{"compound": "(11-20) CF2N2Sr2 surface", "space_group": "#164", "system": "10.0 Å film", "method": "HISS", "calculated energy gap [eV]": 4.20}
{"compound": "RbPS3", "space_group": "Immm", "system": "(110) surface, 21.4 Å film", "method": "TASK", "calculated energy gap [eV]": 2.86}
{"compound": "BiLa2Te", "space_group": "#141", "method": "GGA-PBEsol", "calculated energy gap [eV]": 0.00}
{"compound": "dittmarite-type H2KMnO5P", "method": "rSCAN", "remark": "not the ground state", "calculated energy gap [eV]": 2.95}